DFT results

According to rev-vdW-DF2, N substituting for Se (site 3 of 4) in 4H-NbSe2 in P-6m2 (1 in 24) has a density of states within about 0.4 eV of the Fermi level of 0.716 states/eV per atom.
At the PBEsol level, the neutral aluminum vacancy in In<sub>2</sub>AlN<sub>2</sub>As in Imm2, no. 44 (supercell of 30 atoms) shows a density of states within about 0.4 eV of the Fermi level of 0.114 states/eV per atom.
According to PBEsol, BaCaCo<sub>5</sub>Ge<sub>4</sub> (barium calcium cobalt germanide) in Cm, no. 8 has a density of states within about 0.4 eV of the Fermi level of 0.815 states/eV per atom, a spin polarisation near the Fermi level of -20.90 %, a largest spin moment on one atom of 0.724 μB and an energy of mixing from Ba2Co5Ge4 and Ca2Co5Ge4 in the C2/m structure of 23.32 meV/atom.
At the r2SCAN level, neutral antisite platinum on the hafnium sublattice in Hf-Pt-Pd compound HfPtPd<sub>2</sub> in Cmcm, no. 63 (supercell of 32 atoms) shows a density of states within about 0.4 eV of the Fermi level of 0.384 states/eV per atom.
According to vdW-DF2, CoNi<sub>5</sub>S<sub>8</sub> (cobalt nickel sulfide) in I-4m2, no. 119 has a density of states within about 0.4 eV of the Fermi level of 0.593 states/eV per atom.
At the r²SCAN+SOC level, a substitutional cadmium impurity at the tin site in Sc-Pt-Sn compound Sc<sub>6</sub>PtSn<sub>2</sub> in P31m, no. 157 (1 of 12 replaced) shows a density of states within about 0.4 eV of the Fermi level of 1.129 states/eV per atom.
At the PBEsol level, a neutral Ta vacancy (site 1 of 4) in Ta4NbMoC3 in P3m1 (36-atom cell) shows a density of states within about 0.4 eV of the Fermi level of 0.399 states/eV per atom.
At the SCAN+rVV10 level, the Ti-Ga-Sn compound Ti<sub>6</sub>GaSn<sub>2</sub> in P31m, no. 157 shows a density of states within about 0.4 eV of the Fermi level of 0.897 states/eV per atom.
At the PBEsol level, a neutral native iron interstitial in YFePdSi<sub>2</sub> (yttrium iron palladium silicide) in I-4m2, no. 119 (supercell of 25 atoms) shows a density of states within about 0.4 eV of the Fermi level of 0.635 states/eV per atom.
According to r2SCAN, a substitutional nitrogen impurity at the oxygen site (site 1 of 3) in YbDS in C2/m, no. 12 (N doping level: 4.76%) (remark: doubtful) has a density of states within about 0.4 eV of the Fermi level of 2.282 states/eV per atom.
According to PBEsol, a substitutional lead impurity at the gallium site in Zr-Au-Ga compound ZrAuGa in Pnma, no. 62 (1 of 8 replaced) has a density of states within about 0.4 eV of the Fermi level of 0.436 states/eV per atom.
At the OFR2 level, Nb3Mo9S6AsSe17 in P31m shows a density of states within about 0.4 eV of the Fermi level of 0.340 states/eV per atom.
According to HISS, a substitutional scandium impurity at the molybdenum site in Ba<sub>2</sub>MoCrO<sub>6</sub> (barium molybdenum chromium oxide) in Fm-3m, no. 225 (1 of 4 replaced) has a density of states within about 0.4 eV of the Fermi level of 0.074 states/eV per atom, a spin polarisation near the Fermi level of -99.92 %, a net spin moment of the cell of 11 μB and a largest spin moment on one atom of 2.593 μB.
According to r²SCAN-L, a substitutional cadmium impurity at the indium site in Rh-Pt-In compound Rh<sub>2</sub>PtIn in I4/mmm, no. 139 (1 of 8 replaced) has a density of states within about 0.4 eV of the Fermi level of 1.109 states/eV per atom.
At the vdW-DF2 level, the Cr-Pd-Au compound CrPd<sub>3</sub>Au<sub>2</sub> in P2/m, no. 10 shows a density of states within about 0.4 eV of the Fermi level of 0.841 states/eV per atom and a largest spin moment on one atom of 3.142 μB.
According to PBEsol, Zn<sub>4</sub>Ge<sub>4</sub>Te<sub>3</sub>Se in P3m1, no. 156 has a density of states within about 0.4 eV of the Fermi level of 0.374 states/eV per atom and a highest zone-centre vibration of the computed cell of 164.5 cm⁻¹.
According to PBEsol, a substitutional silicon impurity at the copper site in B2 PdCu (Si doping level: 25%) has a density of states within about 0.4 eV of the Fermi level of 0.385 states/eV per atom.
At the HSE06 level, a neutral C vacancy (next to 3 Hf and 3 Nb) in Hf2TaNb3C6 in P-3m1 (48-atom cell) shows a density of states within about 0.4 eV of the Fermi level of 0.259 states/eV per atom.
At the PBEsol level, the neutral platinum vacancy (site 2 of 7) in Pt<sub>7</sub>PdGe<sub>2</sub>Si<sub>6</sub> in Pm, no. 6 (supercell of 32 atoms) shows a density of states within about 0.4 eV of the Fermi level of 0.258 states/eV per atom.
According to PBEsol, a substitutional gold impurity at the nickel site (11-fold site) in Ni<sub>5</sub>Si<sub>2</sub> (nickel silicide) in P2/m, no. 10 (1 of 20 replaced) has a density of states within about 0.4 eV of the Fermi level of 0.567 states/eV per atom.
According to HISS, neutral antisite yttrium on the palladium sublattice (next to 8 Au and 4 Pd) in Y-Pd-Au compound YPd<sub>3</sub>Au<sub>4</sub> in C2/m, no. 12 (supercell of 32 atoms) has a density of states within about 0.4 eV of the Fermi level of 0.298 states/eV per atom.
At the optPBE-vdW level, Zr12In2BiSb in Fm-3 shows a density of states within about 0.4 eV of the Fermi level of 1.235 states/eV per atom.
According to r2SCAN, a neutral In vacancy in AuInSb in P3m1 (27-atom cell) has a density of states within about 0.4 eV of the Fermi level of 0.484 states/eV per atom.
At the SOGGA11 level, the Sc-Ir-In compound ScIr<sub>2</sub>In in P4/mmm, no. 123 shows a density of states within about 0.4 eV of the Fermi level of 0.231 states/eV per atom.
According to BLYP, a substitutional tungsten impurity at the titanium site (site 1 of 3) in Ti-Co compound Ti<sub>5</sub>Co<sub>3</sub> in P4/mmm, no. 123 (1 of 20 replaced) has a density of states within about 0.4 eV of the Fermi level of 1.055 states/eV per atom, a spin polarisation near the Fermi level of 1.65 % and a largest spin moment on one atom of 0.455 μB.
At the optPBE-vdW level, hexagonal tungsten monocarbide shows a density of states within about 0.4 eV of the Fermi level of 0.164 states/eV per atom.
At the r²SCAN+D3(BJ)-ATM level, niobium molybdenum rhenium sulfide (NbMo2ReS8) in Pmm2, #25 shows a density of states within about 0.4 eV of the Fermi level of 0.364 states/eV per atom.
At the PBEsol level, the neutral aluminum vacancy in Mo-Al compound Mo<sub>2</sub>Al in P-3m1, no. 164 (supercell of 27 atoms) shows a density of states within about 0.4 eV of the Fermi level of 0.543 states/eV per atom.
According to r2SCAN, a substitutional manganese impurity at the iron site in FeNi<sub>6</sub>Ge (iron nickel germanide) in P4/mmm, no. 123 (1 of 4 replaced) has a density of states within about 0.4 eV of the Fermi level of 0.574 states/eV per atom, a spin polarisation near the Fermi level of -41.31 %, a net spin moment of the cell of 25.61 μB and a largest spin moment on one atom of 3.686 μB.
According to PBEsol, a two-dimensional crystal of NbW<sub>2</sub>S<sub>5</sub>Te has a density of states within about 0.4 eV of the Fermi level of 0.442 states/eV per atom.
According to rMS-RPBEl, neutral antisite barium on the strontium sublattice in Ba-Sr-Ca compound Ba<sub>3</sub>Sr<sub>2</sub>Ca in Cmmm, no. 65 (supercell of 24 atoms) has a density of states within about 0.4 eV of the Fermi level of 1.477 states/eV per atom.
At the HSE06 level, Ge substituting for In (next to 3 S and 3 Se) in In4Se3S2 in C2/m (1 in 12) shows a density of states within about 0.4 eV of the Fermi level of 0.167 states/eV per atom.